Calculated properties

Li4ZrF8 (space group Pnma) by r2SCAN => gap slope with pressure 27.4 meV/GPa, calculated gap slope with log volume -1.86 eV, calculated least direct gap slope with log volume -1.86 eV, hydrostatic bulk modulus 67.7 GPa
C11H16ClNO2 (space group P-1) by r2SCAN => r2SCAN gap without the coupling 3.52 eV
KSrPS4 (space group Pnma) by r2SCAN+rVV10 => distance to the next valence band 0.00 eV
MoNiPt2 (space group Pmmn) by r2SCAN => interband ε2 (0.5 eV) 55, interband ε2 (0.75 eV) 51, interband ε2 (1 eV) 51, interband ε2 (1.25 eV) 47, interband ε2 (1.5 eV) 45, interband ε2 (2 eV) 48
KCu6Cl12 (space group R-3) by r2SCAN+rVV10 => nearest neighbours (Cu–Cl) 2.24 Å, nearest neighbours (K–Cl) 3.34 Å
Tb3Ni6Ga2 (space group Im-3m) by r2SCAN => permittivity at 633 nm (ε1) -15, permittivity at 633 nm (ε2) 27
CuMnSnS4 (space group Imma) by r2SCAN => magnetisation 0.35 T, spin polarisation at Fermi level 100 %
ScCrN2 (space group R-3m) by r2SCAN => hole mass (in the ab plane) 1.1 m_e, hole mass (along c) 1.2 m_e